DFT results

Within r2SCAN meta-GGA, CoNi7Si2Ge2 (space group Pm) (-1% biaxial strain in the (010) plane) is found to have a near-Fermi-level density of states (DOS, window half-width ≈ 0.4 eV) of 0.446 states/eV per atom, an energy relative to the unstrained structure of 1.848 meV atom⁻¹ and a direction-averaged in-plane stress σip (positive for tension) of -2.670 GPa.
Ca2LaCuSe4 (space group Cmmm) was studied in PET-OMAD-S (machine-learned potential), where its shear modulus (VRH average) equals 11.80 GPa, its polycrystalline Young's modulus (Hill) equals 32.76 GPa, its Voigt-Reuss-Hill Poisson ratio ν_VRH equals 0.388, its longitudinal acoustic velocity (polycrystalline average) equals 3.539 km/s, its transverse elastic wave velocity in the polycrystal equals 1.515 km/s and its elastic Debye temperature θD equals 176.4 K.
Within DFT-LDA, Cu4Ni3Mo (space group P-4m2, No. 115) (remark: without LO-TO splitting) is found to have a highest Γ-point phonon frequency of 284 1/cm.
SnAlNi (space group I4mm, No. 107) was studied in DFT (PBEsol), where its atomic volume equals 16.7 Å³ per atom.
Within rigid-ion Morse (force field), pyrochlore gadolinium stannate (shear strain of +3.6% between the [110] and [001] directions) is found to have an energy relative to the unstrained structure of 4.684 meV atom⁻¹ and a σ_shear of 3.102 GPa.
Within HSE12+SOC, In2Nb3Hf (space group P1, No. 1) is found to have a calculated electronic band gap of 0.00 eV.
ReUB3 (space group P6_3/mmc, No. 194) (ε_[11-20] = +0.8%, uniaxial) was studied in r2SCAN meta-GGA, where its lowest zone-center optical phonon frequency (negative if imaginary) equals 120.2 1/cm.
Au4Rh (space group Immm, No. 71) was studied in SevenNet-l3i5 (machine-learned potential), where its atomic volume equals 17.3 Å³ per atom.
Within revTPSS, Be4CsP3 (space group P4/mmm, No. 123) is found to have a calculated electronic band gap of 0.79 eV.
Within HSE06 hybrid DFT, ordered Cs1.5Rb0.5Se (space group Fmmm, No. 69) is found to have a volumetric mass density of 3.644 g/cm^3, an average nearest-neighbor distance of 3.593 Å, a cell length a of 11.82 Å, a cell length b of 11.85 Å and a cell length c of 16.72 Å.
SnNiRhLaSb (space group P4/nmm, No. 129) was studied in PET-OMat-S (machine-learned potential), where its lowest zone-center optical phonon frequency (negative if imaginary) equals 62.64 1/cm.
Within r2SCAN meta-GGA, Al3Cr4Ta (space group P4/mmm, No. 123) is found to have a net magnetic moment μ of 1.19 Bohr magnetons per atom.